Computed values

monoclinic Hf4ZrIn (C2/m, No. 12) was studied in r2SCAN meta-GGA, where its hyperbolic window width equals 0.00 eV and its average interband dielectric loss factor ε″ over the 800–2500 nm band equals 48.
tetragonal Y3Ru2Ag (P4/mmm, No. 123) was studied in r2SCAN meta-GGA, where its hyperbolic window width equals 0.00 eV and its average interband dielectric loss factor ε″ over the 800–2500 nm band equals 37.